Calculated properties

RPBE on rescaled rev-vdW-DF2 geometries gives a single W-for-Ti substitution 4.7 Å under the terminating Si plane of C54 TiSi2(111) (a < b < c setting) (remark: the same calculation in rev-vdW-DF2 missed its lab check on pure metals; the clean surface is partly reconstructed) a substitution energy (W taken from solid W, Ti returned to solid Ti) of 0.73 eV.

RPBE on rescaled rev-vdW-DF2 geometries predicts that a substitutional Sb atom in the top layer of Rh(110) (remark: the same calculation in rev-vdW-DF2 missed its lab check on pure metals) has a substitution energy (Sb taken from gaseous SbH3 minus 3/2 H2, Rh returned to solid Rh) of -3.27 eV and a segregation energy (from the like site 5.2 Å deep, negative if this site is favored) of -1.89 eV.